Calculated properties

Formula & Symmetry & Theory & Result \\
\hline
VW6Mo & Cmmm & r2SCAN & principal EFG component V$_{zz}$ at the V site 0.15 ×10²¹ V/m²; EFG asymmetry parameter η at the V site 0.01; V quadrupolar coupling constant C$_Q$ (absolute value) 0.188 MHz; V NQR frequency ν$_{NQR}$ (highest line) 0.040 MHz; principal EFG component V$_{zz}$ at the Mo site -0.27 ×10²¹ V/m²; EFG asymmetry parameter η at the Mo site 0.40 \\
LaY$_2$ScTe$_4$ & P2/m, no. 10 & r2SCAN+rVV10 & principal EFG component V$_{zz}$ at the La site 0.34 ×10²¹ V/m²; EFG asymmetry parameter η at the La site 0.89; La quadrupolar coupling constant C$_Q$ (absolute value) 1.71 MHz; La NQR frequency ν$_{NQR}$ (highest line) 0.335 MHz; principal EFG component V$_{zz}$ at the Sc site -0.22 ×10²¹ V/m²; EFG asymmetry parameter η at the Sc site 0.02 \\
Na$_2$BaSi$_2$O$_6$ & P2$_1$, no. 4 & r2SCAN & principal EFG component V$_{zz}$ at the Ba site 10.1 ×10²¹ V/m²; EFG asymmetry parameter η at the Ba site 0.08; Ba quadrupolar coupling constant C$_Q$ (absolute value) 57.8 MHz; Ba NQR frequency ν$_{NQR}$ (highest line) 28.9 MHz \\
monoclinic RbK5Te3 & No. 15 & r2SCAN+rVV10 & principal EFG component V$_{zz}$ at the Rb site -0.103 ×10²¹ V/m²; EFG asymmetry parameter η at the Rb site 0.88; Rb quadrupolar coupling constant C$_Q$ (absolute value) 0.332 MHz; Rb NQR frequency ν$_{NQR}$ (highest line) 0.186 MHz \\
CaBi$_3$Se$_6$ & P2$_1$/m, no. 11 & r2SCAN+rVV10 & principal EFG component V$_{zz}$ at the Ca site 0.54 ×10²¹ V/m²; EFG asymmetry parameter η at the Ca site 0.80; Ca quadrupolar coupling constant C$_Q$ (absolute value) 0.533 MHz; Ca NQR frequency ν$_{NQR}$ (highest line) 0.107 MHz \\
tetragonal RbK2ZnCl5 & No. 140 & r2SCAN+rVV10 & principal EFG component V$_{zz}$ at the Rb site -2.15 ×10²¹ V/m²; EFG asymmetry parameter η at the Rb site 0.00; Rb quadrupolar coupling constant C$_Q$ (absolute value) 6.93 MHz; Rb NQR frequency ν$_{NQR}$ (highest line) 3.47 MHz; principal EFG component V$_{zz}$ at the K site -1.70 ×10²¹ V/m²; EFG asymmetry parameter η at the K site 0.05 \\
MgZr$_2$TiN & P4/mmm, no. 123 & r2SCAN & principal EFG component V$_{zz}$ at the Mg site -0.33 ×10²¹ V/m²; EFG asymmetry parameter η at the Mg site 0.00; Mg quadrupolar coupling constant C$_Q$ (absolute value) 1.58 MHz; Mg NQR frequency ν$_{NQR}$ (highest line) 0.474 MHz; principal EFG component V$_{zz}$ at the Zr site -11.7 ×10²¹ V/m²; EFG asymmetry parameter η at the Zr site 0.18 \\
Nb2CoP & P21/m & r2SCAN & principal EFG component V$_{zz}$ at the Co site 2.78 ×10²¹ V/m²; EFG asymmetry parameter η at the Co site 0.96; Co quadrupolar coupling constant C$_Q$ (absolute value) 28.2 MHz; Co NQR frequency ν$_{NQR}$ (highest line) 5.45 MHz; principal EFG component V$_{zz}$ at the P site -0.58 ×10²¹ V/m²; EFG asymmetry parameter η at the P site 0.39 \\